First-principles data

| formula | case | functional | remark | Ru 3d5/2 binding energy (referenced to the Fermi level, calibrated to one measured line) [eV] | XPS chemical shift of Ru 3d5/2 from the substrate component [eV] |
|---|---|---|---|---|---|
| bare Ru(0001) | surface Ru atom (bonded to 9 Ru, and to N of the adsorbate; 0.1 Å above the adsorbate-free surface's top heavy atom; one of 4 alike) beside intact adsorbed W(NtBu)2(NMe2)2, coverage 0.63 per nm² | PBEsol ΔSCF on r²SCAN+rVV10 geometries | its lab check passed, but had no case like this; partly dissociated, with a bond stretched by over 18%; at best metastable, as a reacted form is lower | 279.81 | -0.19 |